PET-OMat-S (machine-learned potential) predicts that intermetallic Ru4Ir3RhCo2 (C2, monoclinic) has an incompressibility of 269 GPa.

PET-OMat-S+D3(BJ) (machine-learned potential) predicts that ordered P2Se0.5S2.5 (P1, triclinic) has an incompressibility of 18 GPa.

HSE06 predicts that ordered In0.5Ga0.5P (Cmmm, orthorhombic) has an incompressibility of 71 GPa.

SevenNet-0 (machine-learned potential) gives La4Sn3PbO4 (lanthanum tin lead oxide) (I4mm, tetragonal) an incompressibility of 52 GPa.

r2SCAN gives intermetallic CaAgCu3Ni (Cm, monoclinic) an incompressibility of 109 GPa.

PBEsol gives intermetallic ScHfZn2 (P4/mmm, tetragonal) an incompressibility of 103 GPa.

PBEsol predicts that Ca4F2O3 (C2/m, monoclinic) has an incompressibility of 82 GPa.

PBEsol predicts that Li2RuSnO6 (lithium ruthenium tin oxide) (Pnn2, orthorhombic) has an incompressibility of 98 GPa.